Computed values

We ran r²SCAN on MgSe (No. 36) and found that its average volume per atom is 26.3 Å^3/atom. We ran r²SCAN on Sc3PtO (No. 221) and found that its average volume per atom is 16.0 Å^3/atom.